Calculations on CsBrF2 (Pnnm) (+1% biaxial strain in the (010) plane) with DFT (PBEsol) yield a lowest ω_opt(Γ) (< 0 if imaginary) of 25.84 1/cm, an ε∞ (isotropic average) of 2.363 and a n∞ (orientational average) of 1.537.

Calculations on CuAuSn (I4mm, no. 107) with HSE06 hybrid DFT (remark: without LO-TO splitting) yield a highest phonon wavenumber at q = 0 (without LO–TO splitting) of 183 1/cm.